DFT results

bare Ru(0001) versus hydroxylated wurtzite ZnO(0001), with 5.6 bridging OH per nm², initial uptake of bis(ethylcyclopentadienyl)ruthenium with no inhibitor, gas-phase precursor at a pressure of 10 Pa by transition-state theory on optB88-vdW//r²SCAN+rVV10 (no better than guessing on published processes) (remark: r2SCAN+rVV10 missed its lab check on sticking probabilities; first steps on ideal surfaces, not a film's selectivity; this approach missed its lab check on selectivity; uptake on Ru(0001) may be too high; uptake on ZnO may be too high) -> log10(R_Ru(0001)/R_ZnO) for uptake at 150 °C 9.2